Within r2SCAN+rVV10, the surface formed by adsorbing 3.5 S per nm² on clean NiSi(010) (Miller indices in the Pnma cell whose shortest axis is b) (1.13 nm² slab cell) (remark: a rebuilt layer, which a real surface needn't reach; the starting surface has a lower form) is found to have a number of back bonds broken in the simulation cell of 4. Within r2SCAN+rVV10, hydrogen-terminated diamond(100) (2×1), a single H on every dimer atom, after 1.0 HF per nm² have adsorbed (1.01 nm² slab cell) (remark: a rebuilt layer, which a real surface needn't reach) is found to have a number of back bonds broken in the simulation cell of 1. Ge(110), with one H on each top Ge atom, after replacing 6.6 H per nm² by Br (1.36 nm² cell) was studied in r2SCAN+rVV10, where its number of back bonds broken in the simulation cell equals 0. Within r2SCAN+rVV10, initially bare In0.5Ga0.5As(110), after adsorbing 4.1 Cl per nm² (1.46 nm² cell) (remark: a rebuilt layer, which a real surface needn't reach; the alloy is an ordered stand-in) is found to have a number of back bonds broken in the simulation cell of 4. 4H-SiC(000-1):H (one H per top C atom) following adsorption of 2.0 O per square nanometre (0.98 nm² slab cell) was studied in r2SCAN+rVV10 (remark: a rebuilt layer, which a real surface needn't reach; on the hexagonally stacked one of this polytype's two terraces), where its number of back bonds broken in the simulation cell equals 3. (0001)-oriented AlN with OH (θ = 0.75) and H2O (θ = 0.25) preadsorbed on separate top Al atoms, plus HCl adsorbed at an areal density of 8.0 × 10¹⁴ cm⁻² (1.00 nm² slab cell) was studied in r2SCAN+rVV10 (remark: a rebuilt layer, which a real surface needn't reach; the polar slab has an unscreened field; the starting surface has a lower form), where its number of back bonds broken in the simulation cell equals 9. initially bare VN(100), after replacing 1.5 N per nm² by 3 Cl each (0.67 nm² cell) was studied in r2SCAN+rVV10 (remark: its electronic state is in doubt), where its number of back bonds broken in the simulation cell equals 0. a rearranged form of bare β-Si3N4(0001), after adsorbing 9.3 HF per nm² (1.50 nm² cell) was studied in r2SCAN+rVV10 (remark: a rebuilt layer, which a real surface needn't reach), where its number of back bonds broken in the simulation cell equals 13. a reconstructed alpha-cristobalite SiO2(101) slab with NH2, 3.7 NH2 per nm² swapped for F (1.63 nm² slab cell) was studied in r2SCAN+rVV10 (remark: the surface is metastable, as it has a lower form), where its number of back bonds broken in the simulation cell equals 0. hydroxylated α-Al2O3(1-102), with 4.1 terminal OH and 4.1 bridging OH per nm², after adsorbing 3.3 HF per nm² (1.22 nm² slab cell) was studied in r2SCAN+rVV10 (remark: the starting surface has a lower form), where its number of back bonds broken in the simulation cell equals 0. GaN(0001), with NH2 on three in four of the top Ga atoms and NH3 on the rest, after replacing 8.6 NH2 per nm² by Br (1.05 nm² cell) was studied in r2SCAN+rVV10 (remark: a rebuilt layer, which a real surface needn't reach; the polar slab has an unscreened field), where its number of back bonds broken in the simulation cell equals 3. Within r2SCAN+rVV10, the clean Rh(111) surface after uptake of 8.0 Cl atoms/nm² (0.75 nm² slab cell) (remark: r2SCAN+rVV10's magnetism here may be an artefact) is found to have a number of back bonds broken in the simulation cell of 0. Within r2SCAN+rVV10, initially bare Ru(0001), after adsorbing 11.9 I per nm² (0.76 nm² cell) (remark: a rebuilt layer, which a real surface needn't reach) is found to have a number of back bonds broken in the simulation cell of 9. initially bare Nb(110), after adsorbing 19.6 N per nm² (0.92 nm² cell) was studied in r2SCAN+rVV10, where its number of back bonds broken in the simulation cell equals 0. Within r2SCAN+rVV10, TiO2(001) (anatase, initially bare) after HF adsorption to a surface coverage of 5.5 per square nanometer (1.28 nm² slab cell) (remark: a rebuilt layer, which a real surface needn't reach; the starting surface has a lower form) is found to have a number of back bonds broken in the simulation cell of 5. Within r2SCAN+rVV10, hexagonal La2O3(0001), initially bare, with 1.7 O per nm² each replaced by 2 Cl (1.20 nm² slab cell) is found to have a number of back bonds broken in the simulation cell of 0.